Simulation summary

Zr3CoGe2 [Pnma], (100) surface, 5.3 Å film by HSEsol -> density of states N(E) averaged over approximately E_F ± 0.2 eV 0.596 states/eV per atom
Ni2Zn2Ge (nickel zinc germanide) [No. 164], (10-10) facet, 3.4 Å thick film by DFT (LDA) -> density of states N(E) averaged over approximately E_F ± 0.2 eV 0.557 states/eV per atom
Mg4AuZn3 intermetallic [No. 166], (10-10) facet, 4.0 Å thick film by DFT-HSE06 (remark: doubtful) -> density of states N(E) averaged over approximately E_F ± 0.2 eV 0.353 states/eV per atom
LiCu2Si [Fm-3m] by optB88-vdW -> density of states N(E) averaged over approximately E_F ± 0.2 eV 0.218 states/eV per atom, mean carrier speed at the Fermi energy 11.00 10⁵ m/s
Ti6MoCo5 intermetallic [No. 71], (001) facet, 12.6 Å thick film by DFT-r2SCAN (remark: doubtful) -> density of states N(E) averaged over approximately E_F ± 0.2 eV 0.640 states/eV per atom, spin polarization near the Fermi level 7.05 %, largest single-site spin moment (m_max) 1.313 μ_B
TaWMo2 intermetallic [No. 71] by DFT (LDA) -> density of states N(E) averaged over approximately E_F ± 0.2 eV 0.429 states/eV per atom, mean carrier speed at the Fermi energy 7.596 10⁵ m/s
NbPdZn2 intermetallic [No. 123] by DFT-HSE06 -> density of states N(E) averaged over approximately E_F ± 0.2 eV 0.309 states/eV per atom, mean carrier speed at the Fermi energy 6.453 10⁵ m/s
CaZnPb intermetallic [No. 186], (10-10) facet, 12.2 Å thick film by DFT-PBEsol -> density of states N(E) averaged over approximately E_F ± 0.2 eV 0.436 states/eV per atom
Y2PdGe (yttrium palladium germanide) [No. 38], (010) facet, 5.8 Å thick film by DFT-r2SCAN -> density of states N(E) averaged over approximately E_F ± 0.2 eV 0.961 states/eV per atom
HfNi4P2 [P42/mnm], (001) surface, 3.5 Å film by r2SCAN+rVV10 -> density of states N(E) averaged over approximately E_F ± 0.2 eV 0.862 states/eV per atom
IrRh [Pmmn], (110) surface, 4.4 Å film by DFT-r2SCAN (remark: doubtful) -> density of states N(E) averaged over approximately E_F ± 0.2 eV 1.468 states/eV per atom
FeB4 (iron boride) [No. 58], (010) facet, 5.3 Å thick film by DFT-PBEsol -> density of states N(E) averaged over approximately E_F ± 0.2 eV 0.443 states/eV per atom, spin polarization near the Fermi level -27.59 %, largest single-site spin moment (m_max) 0.506 μ_B